* Pt/W(110) (single adatom, 1.5% biaxial compression): r2SCAN+rVV10 shortest distance to an W atom at the most stable adsorption site 2.52 Å, Δz from the clean surface's topmost atom, at the most stable binding site 1.93 Å, Bader charge in the most favourable adsorption site -0.78 e, abs(m_s) of the adatom from Hirshfeld partitioning, lowest-energy adsorption site 0.00 Bohr magnetons
* isolated tungsten adatom on a two-layer pseudomorphic tungsten film on the (110) surface of tantalum: r2SCAN+rVV10 (remark: the added element's arrangement is assumed) shortest distance to an W atom at the most stable adsorption site 2.46 Å, Δz from the clean surface's topmost atom, at the most stable binding site 1.73 Å, Bader charge in the most favourable adsorption site -0.27 e, abs(m_s) of the adatom from Hirshfeld partitioning, lowest-energy adsorption site 0.00 Bohr magnetons